1. tetragonal BeGeP2 [I-42d]: DFT-r2SCAN calculated least direct gap 1.56 eV